Compound	Symmetry	Method	Largest site-resolved magnetic moment [μB]	Magnetic polarization J [T]	Absolute spin polarisation at the Fermi level [%]	E(lowest non-FM order) − E(FM) [meV per magnetic atom]
CoNi₂B₃	Cmcm	r²SCAN	0.64	0.00	0.00	-15